Calculated properties

formula; system; theory; remark; result
gaseous NiHCl; name: chlorohydridonickel; binary-encounter-Bethe (BEB) theory on Hartree-Fock orbitals with an ωB97M-V threshold; not checked against measurements; electron-impact ionization rate constant (Maxwellian EEDF, T_e = 2 eV) 1.5e-16 m³/s
H-terminated GaN(000-1); reaction SiH2(g) + H* → SiH3* (insertion in a surface bond) at a surface N atom, H on three top atoms in four, 1.05 nm² cell; transition-state theory on HSE06-D3(BJ)//r²SCAN+rVV10; "not checked against measurements; a structure isn't fully relaxed"; log10 of the number of barrier crossings per second per free site from the gas at 1 Torr, 1100 °C 2.5
the reaction Mo(CH2CHCH2)Cp(CO)2* + O* → MoCp(CO)2* + CH2CH(CH2)O* on Mo(321) precovered with 10.8 O per nm²; 1.67 nm² cell; harmonic transition-state theory on optB88-vdW//rev-vdW-DF2; "the same calculation in rev-vdW-DF2 missed its lab check on clean surfaces' barriers; an adsorbed state may be short-lived; it may split as it lands; the barrier may be far too high, as the path may not begin at the reactant's lowest pose; the surface itself rearranges; the program warned about an electronic state; the layer rearranges into a higher form than its reference, and a lower one may exist; the path's real top is probably higher; only an estimate, as no saddle converged; may be too fast, as any rise to the separated fragments isn't counted; further bonds break past the saddle"; "200 °C forward rate constant per site at unit coverages, log10(k/s⁻¹) -35.2; 300 °C forward rate constant per site at unit coverages, log10(k/s⁻¹) -27.0; 400 °C forward rate constant per site at unit coverages, log10(k/s⁻¹) -21.2"
initially clean Ru(0001) surface with O at a coverage of 1.3 × 10¹⁴ cm⁻²; recoil ejection of O from the surface, kick along the outward normal to the O atom, which has 3 O-Ru bonds to the surface and is outermost, 0.76 nm² cell at 0 K; r²SCAN+rVV10 on r²SCAN geometries; the same calculation in r2SCAN missed its lab check on differences between elements' cohesive energies; frozen-geometry removal energy E_rem of neutral O 6.30 eV